{"compound": "rhombohedral NiIn₂Co₅", "space_group": "R3m", "system": "-2% biaxial strain in the (10-10) plane", "method": "PBEsol+DMFT", "largest long-lived d-shell local moment in the paramagnetic state [Bohr magnetons]": 1.200, "max. d-shell μ_inst [Bohr magnetons]": 1.739, "quasi-particle mass in units of the bare band mass": 2.703}
{"compound": "tetragonal Ru₂BaSiP", "space_group": "I4mm", "method": "PBEsol+DMFT", "largest long-lived d-shell local moment in the paramagnetic state [Bohr magnetons]": 0.000, "max. d-shell μ_inst [Bohr magnetons]": 1.410, "quasi-particle mass in units of the bare band mass": 1.092}
{"compound": "trigonal SnVTi₂Se₈", "space_group": "P3m1", "system": "on the lattice of W2VSnSe8", "method": "PBEsol+DMFT", "largest long-lived d-shell local moment in the paramagnetic state [Bohr magnetons]": 0.928, "max. d-shell μ_inst [Bohr magnetons]": 2.034, "quasi-particle mass in units of the bare band mass": 1.738}
{"compound": "rhombohedral RuTiO₃", "space_group": "R3c", "method": "PBEsol+DMFT", "largest long-lived d-shell local moment in the paramagnetic state [Bohr magnetons]": 0.013, "max. d-shell μ_inst [Bohr magnetons]": 1.149}
{"compound": "trigonal RhNiCsCl₆", "space_group": "P3̄1m", "method": "PBEsol+DMFT", "largest long-lived d-shell local moment in the paramagnetic state [Bohr magnetons]": 1.822, "max. d-shell μ_inst [Bohr magnetons]": 1.867}
{"compound": "Ca2MnBiO6", "space_group": "C2/m", "system": "-2.4% uniaxial strain along [010], other dimensions held", "method": "PBEsol+DMFT", "largest long-lived d-shell local moment in the paramagnetic state [Bohr magnetons]": 3.129, "max. d-shell μ_inst [Bohr magnetons]": 3.329}
{"compound": "trigonal CoNb₂", "space_group": "P3̄m1", "system": "on the lattice of Nb2Ru", "method": "PBEsol+DMFT", "largest long-lived d-shell local moment in the paramagnetic state [Bohr magnetons]": 0.880, "max. d-shell μ_inst [Bohr magnetons]": 1.765, "quasi-particle mass in units of the bare band mass": 2.254}
{"compound": "cubic PtCo₄Mo", "space_group": "F4̄3m", "system": "+3% biaxial strain in the (001) plane", "method": "PBEsol+DMFT", "largest long-lived d-shell local moment in the paramagnetic state [Bohr magnetons]": 0.547, "max. d-shell μ_inst [Bohr magnetons]": 1.810, "quasi-particle mass in units of the bare band mass": 1.766}
{"compound": "orthorhombic PbSn₃Rh₂", "space_group": "Fmm2", "method": "PBEsol+DMFT", "largest long-lived d-shell local moment in the paramagnetic state [Bohr magnetons]": 0.056, "max. d-shell μ_inst [Bohr magnetons]": 1.156, "quasi-particle mass in units of the bare band mass": 1.066}
{"compound": "Tl2FeSe2", "space_group": "Ibam", "method": "PBEsol+DMFT", "remark": "not the ground state", "largest long-lived d-shell local moment in the paramagnetic state [Bohr magnetons]": 3.721, "max. d-shell μ_inst [Bohr magnetons]": 3.773}
{"compound": "hexagonal Ti₂S", "space_group": "P6₃/mmc", "method": "PBEsol+DMFT", "largest long-lived d-shell local moment in the paramagnetic state [Bohr magnetons]": 0.114, "max. d-shell μ_inst [Bohr magnetons]": 1.616, "quasi-particle mass in units of the bare band mass": 1.200}
{"compound": "orthorhombic Pd₆CrMn₂", "space_group": "Fmmm", "method": "PBEsol+DMFT", "largest long-lived d-shell local moment in the paramagnetic state [Bohr magnetons]": 4.080, "max. d-shell μ_inst [Bohr magnetons]": 4.206}
{"compound": "trigonal MoHf₂Se₃Te₃", "space_group": "P3m1", "method": "PBEsol+DMFT", "largest long-lived d-shell local moment in the paramagnetic state [Bohr magnetons]": 0.544, "max. d-shell μ_inst [Bohr magnetons]": 1.985, "quasi-particle mass in units of the bare band mass": 1.207}
{"compound": "tetragonal Rh₄CoCr₂V", "space_group": "I4/mmm", "system": "at 3 GPa", "method": "PBEsol+DMFT", "largest long-lived d-shell local moment in the paramagnetic state [Bohr magnetons]": 1.327, "max. d-shell μ_inst [Bohr magnetons]": 2.461, "quasi-particle mass in units of the bare band mass": 1.992}
{"compound": "cubic AgNi₇", "space_group": "Fm3̄m", "method": "PBEsol+DMFT", "largest long-lived d-shell local moment in the paramagnetic state [Bohr magnetons]": 0.370, "max. d-shell μ_inst [Bohr magnetons]": 1.038, "quasi-particle mass in units of the bare band mass": 2.565}
{"compound": "tetragonal NiPd₂MnFe₄", "space_group": "P4/mmm", "method": "PBEsol+DMFT", "largest long-lived d-shell local moment in the paramagnetic state [Bohr magnetons]": 3.475, "max. d-shell μ_inst [Bohr magnetons]": 3.653}